crystal  system  method  mean distance to the nearest neighbour [Å]  distance between the film's outermost nuclei [Å]  shortest distance between two atoms [Å]
hexagonal NbSi2  (0001) surface plane, 10.9 Å film  PBEsol  2.573  8.830  2.545
nantokite (ClCu)  (1 1 0) surface plane, 7.5 Å film  PBEsol  2.244  6.096  2.237